DFT results

Crystal; Symmetry; System; Functional; Remark; γ_surf [J/m2]
tetragonal VIr8(110) surface; I4/mmm; 11.4 Å film; r2SCAN+SOC; doubtful: it includes the strain energy of another functional's geometry; 2.97
rhombohedral CoPt2Ni4(11-20) surface; R3m; 3.9 Å film; DFT (r2SCAN); -; 2.16
Al5As3Sb2; R3m; (11-20) surface, 6.2 Å film; r2SCAN+SOC; doubtful: it includes the strain energy of another functional's geometry; 0.74
orthorhombic Sr8MgIn2(001) surface; Immm; 16.1 Å film; DFT (PBEsol); -; 0.50
orthorhombic Li2TlCl3(010) surface; Immm; 12.8 Å film; mBEEF; doubtful: it includes the strain energy of another functional's geometry; 0.13
tetragonal Zr4PtCu(110) surface; P4/mmm; 7.0 Å film; hybrid DFT (HSE06); doubtful: it includes the strain energy of another functional's geometry; 1.84
monoclinic ZrNbO4(001) surface; C2/m; 19.2 Å film; hybrid DFT (HSE06); doubtful: it includes the strain energy of another functional's geometry; 0.81
tetragonal AgSnBi(110) surface; I4mm; 11.9 Å film; DFT (PBEsol); -; 0.44
monoclinic Pb3SnSSe3(010) surface; Cm; 6.4 Å film; hybrid DFT (HSE06); -; 0.38
tetragonal Ti3Ru(110) surface; P4/mmm; 4.3 Å film; PET-OMAD-S (machine-learned potential); -; 1.80
orthorhombic IrIn3(110) surface; Pnma; 11.1 Å film; PET-OMAD-S (machine-learned potential); -; 0.92
tetragonal La3Ni2N3P2(100) surface; I4/mmm; 7.5 Å film; DFT (r2SCAN); -; 1.48
orthorhombic strontium carbonate(110) surface; Ama2; 5.4 Å film; DFT (PBEsol); -; 0.42
tetragonal BaIr2As2(100) surface; I4/mmm; 4.0 Å film; DFT (r2SCAN); -; 0.95
β-RbCuC2(110) surface; -; 9.5 Å film; hybrid DFT (HSE06); -; 0.14
orthorhombic NbNi4(001) surface; Imma; 12.2 Å film; DFT (r2SCAN); -; 2.46
tetragonal Hf2RuSi2(100) surface; P4/mbm; 15.6 Å film; DFT (r2SCAN); -; 2.44
orthorhombic RbK2I3(010) surface; Immm; 10.7 Å film; hybrid DFT (HSE06); -; 0.08
Sc2S3; R-3c; (10-10) surface, 3.7 Å film; hybrid DFT (HSE06); -; 0.45
tetragonal MgCo4Ge6(001) surface; I-42m; 4.3 Å film; DFT-LDA; doubtful: it includes the strain energy of another functional's geometry; 1.80
monoclinic Zr3Cr2N5(100) surface; C2/m; 8.8 Å film; hybrid DFT (HSE06); doubtful: it includes the strain energy of another functional's geometry; 1.78
monoclinic distrontium diphosphate(110) surface; C2/m; 5.7 Å film; DFT (PBEsol); -; 0.65
NiV2O6; C2/c; (001) surface, 10.6 Å film; r2SCAN+rVV10; doubtful: it includes the strain energy of another functional's geometry; 1.05
ThPtIn; P-62m; (10-10) surface, 19.5 Å film; DFT (r2SCAN); -; 1.47